DFT results

We ran LAK on Zn2AuTi (space group F-43m) and found that its DOS near E_F (about ±0.2 eV) is 0.479 states/eV per atom and its average Fermi velocity is 4.229 10⁵ m/s. We ran HISS+SOC on Al3Ta (space group Pm-3m) (remark: doubtful: the k-mesh, or the interpolation on it, may be too coarse) and found that its DOS near E_F (about ±0.2 eV) is 0.476 states/eV per atom and its average Fermi velocity is 5.960 10⁵ m/s.